Simulation summary

Q: What does GGA-PBEsol give for orthorhombic C₅Si₃W₂ (Imm2) (under uniaxial strain of -3% in the [010] direction)?
A: The near-Fermi-level density of states (DOS, window half-width ≈ 0.2 eV) is 0.410 states/eV per atom, the energy difference ΔE with respect to the unstrained lattice is 9.759 meV atom⁻¹ and the stress along the uniaxial loading direction (positive for tension) is -8.997 GPa.

Task: estimate the vdW-DF-cx result for V5Mn4Cu (P4/mmm).
Answer: near-Fermi-level density of states (DOS, window half-width ≈ 0.2 eV) 0.560 states/eV per atom

Q: What does LDA+SOC give for orthorhombic B₃W₂ (Cmcm) (keeping the Cr₂B₃ lattice)?
A: The near-Fermi-level density of states (DOS, window half-width ≈ 0.2 eV) is 0.307 states/eV per atom.

Q: What does LAK give for tetragonal Al₅Co₂Ir₂Rh (P4/mmm)?
A: The near-Fermi-level density of states (DOS, window half-width ≈ 0.2 eV) is 0.184 states/eV per atom, the spin polarization near EF is 30.01 % and the largest local spin magnetic moment μ_spin is 0.751 μ_B.

Q: What does optB88-vdW give for CrB-type BNi?
A: The near-Fermi-level density of states (DOS, window half-width ≈ 0.2 eV) is 0.290 states/eV per atom and the average electron speed at the Fermi level is 4.489 10⁵ m/s.

Q: What does AM05 give for monoclinic Al₅Ni₂Ru₃ (P2/m) (+0.75% (001) biaxial strain)?
A: The near-Fermi-level density of states (DOS, window half-width ≈ 0.2 eV) is 0.249 states/eV per atom.

Task: estimate the N12 result for tetragonal AuRhZr (I4mm).
Answer: near-Fermi-level density of states (DOS, window half-width ≈ 0.2 eV) 0.660 states/eV per atom and average electron speed at the Fermi level 2.960 10⁵ m/s

Task: estimate the HSE06 result for Lu2ZnGe2 (Immm).
Answer: near-Fermi-level density of states (DOS, window half-width ≈ 0.2 eV) 0.506 states/eV per atom, arithmetic mean of the Voigt and Reuss shear moduli 50.83 GPa, E_Hill 126.7 GPa, Poisson's ratio νH in the Hill approximation 0.246, aggregate compressional wave velocity VP 4.053 km/s and shear sound speed (polycrystalline) 2.351 km/s